Computed values

| Crystal | Symmetry | Functional | Result |
|---|---|---|---|
| AlAsGeO₆ | P312 | r2SCAN+rVV10 | density 5.54 g/cm³; cohesive energy 5.16 eV/atom |
| Sc4N3H3 | C2/m | DFT (r2SCAN) | density 3.40 g/cm³; energy above competing phases 165 meV/atom; cohesive energy 5.13 eV/atom |
| Au₂C₂Pt₂Ti₃ | R-3m | DFT (r2SCAN) | density 12.74 g/cm³; cohesive energy 5.96 eV/atom; states at Fermi level 0.35 per eV per atom |
| BaO₁₂Ti₆ | R-3 | DFT (r2SCAN) | density 4.58 g/cm³; cohesive energy 6.68 eV/atom |
| Li₃SbSe₄ | Pmn2₁ | r2SCAN+rVV10 | density 3.81 g/cm³; energy above competing phases 12 meV/atom; cohesive energy 3.19 eV/atom |
| RaSrWO5 | Pnma | DFT (r2SCAN) | density 8.06 g/cm³; energy above competing phases 26 meV/atom; cohesive energy 6.08 eV/atom |
| GeNb6O16 | C2/c | DFT (r2SCAN) | density 5.20 g/cm³; energy above competing phases 9 meV/atom; cohesive energy 6.57 eV/atom |
| Mg₁₁O₂₁V₁₀ | Cm | DFT (r2SCAN) | density 4.60 g/cm³; energy above competing phases 27 meV/atom; cohesive energy 5.59 eV/atom |